{"formula": "Ge(111) with one H bonded to every outermost Ge atom", "case": "etch step (*Ge)3GeBr + HCl(g) → (*Ge)2GeBrCl + *GeH (HCl breaking the Ge-Ge back bond), simulation cell with a 1.25 nm² cross-section parallel to the surface", "xc": "r²SCAN+rVV10", "remark": "this method missed its lab check on barriers", "activation barrier (from the adsorbed state) [eV]": 2.06, "transition-state energy (relative to the separated reactants) [eV]": 1.84, "reverse barrier [eV]": 1.28}